{"compound": "HfZr₃Sb₂As₂", "space_group": "#156", "system": "Hf_Sb⁰ (next to 3 Hf and 3 Zr), 32-atom cell, μi = μi(pure element)", "method": "MACE-MPA-0 (machine-learned potential)", "energy of formation [eV]": 3.95}
{"compound": "intermetallic V₆Mo₅Ir", "space_group": "#71", "system": "Ir_Mo⁰ (site 2 of 3), 24-atom cell, μi = μi(pure element)", "method": "r2SCAN+D3(BJ)+SOC", "remark": "doubtful: it includes the strain energy of another functional's geometry", "energy of formation [eV]": -1.24}